Task: estimate the HSE06 (partly with r²SCAN force constants) + T-matrix and Boltzmann transport result for a W-for-C substitution in β-SiC (q = +4, W relaxed into a vacancy–W_i-like complex, phonon–electron scattering omitted, n_def = 1 × 10^20 cm^-3) (remark: the same calculation in r2SCAN missed its lab check on dopants that give free carriers; the defect's scattering is probably a little low).
Answer: average phonon-defect scattering rate at 2 THz due to force-constant changes only 1.7 ns⁻¹, average phonon-defect scattering rate at 3 THz due to force-constant changes only 17 ns⁻¹, average phonon-defect scattering rate at 4 THz due to force-constant changes only 240 ns⁻¹, average phonon-defect scattering rate at 6 THz due to force-constant changes only 170 ns⁻¹, average phonon-defect scattering rate at 8 THz due to force-constant changes only 210 ns⁻¹ and average phonon-defect scattering rate at 12 THz due to force-constant changes only 240 ns⁻¹